Calculated properties

Calculations on Ba2Ag2Te3 [C2/m] with r2SCAN meta-GGA yield a magnetization M of 0.0 μ_B/atom.
With r2SCAN meta-GGA, we obtain for Li<sub>2</sub>SrSnO<sub>4</sub> [I-42m, #121] a magnetization M of 0.0 μ_B/atom.
Calculations on ZnAl2 [P-3m1] with r2SCAN+D4 yield a magnetization M of 0.0 μ_B/atom.
Calculations on CuBi<sub>3</sub> [R-3m, #166] with r2SCAN+rVV10 yield a magnetization M of 0.0 μ_B/atom.
With HSE06+D3, we obtain for ZrSnO<sub>3</sub> [R-3, #148] a magnetization M of 0.0 μ_B/atom.
Calculations on MoIn7Ga8Sb16 [I-42m] with r2SCAN+rVV10 yield a magnetization M of 0.1 μ_B/atom.
With r2SCAN meta-GGA, we obtain for NaCuZnGa3 [C2/m] a magnetization M of 0.0 μ_B/atom.
Calculations on Li<sub>2</sub>Ag<sub>2</sub>Zn [R-3m, #166] with r2SCAN+rVV10 yield a magnetization M of 0.0 μ_B/atom.
With r2SCAN meta-GGA, we obtain for Mo<sub>3</sub>MnB<sub>4</sub> [Pm, #6] a magnetization M of 0.0 μ_B/atom.
With r2SCAN meta-GGA, we obtain for BaCu<sub>3</sub>Al<sub>2</sub> [Cmcm, #63] a magnetization M of 0.0 μ_B/atom.
Calculations on ordered Hf<sub>2.5</sub>Zr<sub>1.5</sub>N [C2/m, #12] with r2SCAN meta-GGA yield a magnetization M of 0.0 μ_B/atom.
With HSE06 hybrid DFT, we obtain for V<sub>6</sub>O<sub>13</sub> [C2/m, #12] (remark: the magnetic order is undecided) a magnetization M of 0.2 μ_B/atom.
With r2SCAN meta-GGA, we obtain for perovskite TmNiO<sub>3</sub> [Pnma, #62] (remark: 4f moments left out) a magnetization M of 0.2 μ_B/atom.
With r2SCAN meta-GGA, we obtain for Hf2CdN [Cmcm] a magnetization M of 0.0 μ_B/atom.
With r2SCAN+rVV10, we obtain for Pt2HgBi [P-6m2] a magnetization M of 0.0 μ_B/atom.
Calculations on BaTi(AsO4)2 [C2/m] with HSE06 hybrid DFT yield a magnetization M of 0.0 μ_B/atom.
Calculations on ReRh<sub>2</sub>Pt [P4/mmm, #123] with r2SCAN meta-GGA yield a magnetization M of 0.0 μ_B/atom.
With r2SCAN meta-GGA, we obtain for Ba<sub>2</sub>CrMoO<sub>6</sub> [Fm-3m, #225] a magnetization M of 0.2 μ_B/atom.
With r2SCAN+rVV10, we obtain for Ga4GeSb2Te [I-42m] a magnetization M of 0.0 μ_B/atom.
With r2SCAN meta-GGA, we obtain for chalcopyrite CdGeAs2 [I-42d] a magnetization M of 0.0 μ_B/atom.
With r2SCAN+rVV10, we obtain for RaSe<sub>2</sub>S [P-42<sub>1</sub>m, #113] a magnetization M of 0.0 μ_B/atom.
With r2SCAN meta-GGA, we obtain for Sr3Al2O6 [I4/mmm] a magnetization M of 0.0 μ_B/atom.
Calculations on YMg<sub>32</sub>Rh<sub>31</sub>Si<sub>32</sub> [Cm, #8] with r2SCAN meta-GGA yield a magnetization M of 0.0 μ_B/atom.
Calculations on cubic ZrOS with HSE06 hybrid DFT yield a magnetization M of 0.0 μ_B/atom.